Computed values

We ran a mean-field microkinetic model on rev-vdW-DF2 (worse than guessing on published processes) on thermal ALD of NbSi2 on Si-terminated NbSi2(10-12) from Nb(CH3O)5, then SiH3CH3 (doses: 10 Pa for 2 s then 100 Pa for 10 s, with 5 s purges) (remark: this model missed its lab check; growth from the precursor alone may be false; the model has no sink for the precursor's carbon, so any that stays limits growth; saturation is unsure, as dense layers rebuild the surface; no growth of NbSi2, with solid C favoured; that may be false, as this functional puts deposition too far uphill) and found that its net number of Nb atoms deposited per unit area per cycle at 200 °C is 0.00 atoms/nm² and its net number of Si atoms deposited per unit area per cycle at 200 °C is 0.00 atoms/nm².